r2SCAN+SOC predicts that elpasolite Cs₂NaBiBr₆ has a hole-band spin splitting of 0.00 meV, a linear-in-k valence-band spin-splitting parameter of 0.00 eV Å, a conduction-band spin splitting of 0.00 meV and a conduction-band spin-splitting coefficient α of 0.00 eV Å. r2SCAN+SOC gives LiNbO3-type ZnTiO3 (space group R3c) a hole-band spin splitting of 0.00 meV and a conduction-band spin splitting of 13 meV. r2SCAN+SOC predicts that monoclinic K₂Zn₂Si₈O₁₉ (space group C2, #5) has a hole-band spin splitting of 2 meV and a conduction-band spin splitting of 0.00 meV. r2SCAN+SOC predicts that half-Heusler ZrCoBi has a hole-band spin splitting of 0.00 meV, a conduction-band spin splitting of 25 meV and a conduction-band spin-splitting coefficient α of 0.29 eV Å. r2SCAN+SOC predicts that monoclinic LuBr₂Cl (space group C2/m, #12) has a hole-band spin splitting of 0.00 meV, a linear-in-k valence-band spin-splitting parameter of 0.00 eV Å, a conduction-band spin splitting of 0.00 meV and a conduction-band spin-splitting coefficient α of 0.00 eV Å. r2SCAN+SOC predicts that tetragonal Cs₂HgO₂ (space group I4/mmm, #139) has a hole-band spin splitting of 0.00 meV, a linear-in-k valence-band spin-splitting parameter of 0.00 eV Å, a conduction-band spin splitting of 0.00 meV and a conduction-band spin-splitting coefficient α of 0.00 eV Å. r2SCAN+SOC gives C7H6N4O4 (space group P-1) a hole-band spin splitting of 0.00 meV, a linear-in-k valence-band spin-splitting parameter of 0.00 eV Å, a conduction-band spin splitting of 0.00 meV and a conduction-band spin-splitting coefficient α of 0.00 eV Å. r2SCAN+SOC gives monoclinic KYP₂O₆ (space group C2/c, #15) a hole-band spin splitting of 0.00 meV, a linear-in-k valence-band spin-splitting parameter of 0.00 eV Å, a conduction-band spin splitting of 0.00 meV and a conduction-band spin-splitting coefficient α of 0.00 eV Å.